Simulation summary

When the etch step (*Si)2(*SiH)SiH + MeOH(g) → (*Si)2(*SiH)Si(OCH3) + H2(g) (MeOH replacing H) on (2×1)-reconstructed Si(100) carrying one H on every dimer atom (surface unit cell of 1.18 nm²) is calculated with ωB97M-V//r2SCAN+rVV10 (remark: not checked against measurements), the binding energy of the reactant on the surface before reaction (negative if bound) is -0.34 eV, the ΔE (separated reactants → separated products) is -0.73 eV, the reaction energy with products still adsorbed, relative to the separated reactants is -0.80 eV and the product desorption energy is 0.07 eV.

When the reaction O-H* + SiH(NMe2)3 → O-SiH(NMe2)2* + HNMe2 (first ligand exchange) on α-cristobalite SiO2(101) with 4.9 single silanols per nm² (1.63 nm² cell) is calculated with r2SCAN+rVV10 (remark: not checked against measurements), the pre-reaction adsorption energy, negative when bound is -0.97 eV, the energy of the separated products relative to the separated reactants is -1.17 eV, the energy of reaction from isolated reactants to isolated products, at the best site identified is -1.23 eV, the energy change from separated reactants to products still adsorbed on the surface is -1.52 eV and the desorption energy of the gaseous product is 0.35 eV.

We ran ωB97M-V//r2SCAN+rVV10 on the etch step (*Ge)2GeF2 + HF(g) → (*Ge)GeF3 + *GeH (HF breaking the Ge-Ge back bond; once the site has reacted with 1 HF) on Si0.5Ge0.5(100)-(2×1), with one H on each dimer atom (1.22 nm² cell) (remark: not checked against measurements; one random arrangement of the alloy) and found that its binding energy of the reactant on the surface before reaction (negative if bound) is -0.44 eV and its E(product) − E(separated reactants) is -0.13 eV.